DFT results

| Crystal | Space group | Method | Theoretical E_gap [eV] |
|---|---|---|---|
| Ce₂HfO₆ | #164 | WC | 1.64 |
| MgFeIr₂ | #225 | DFT-PBEsol | 0.00 |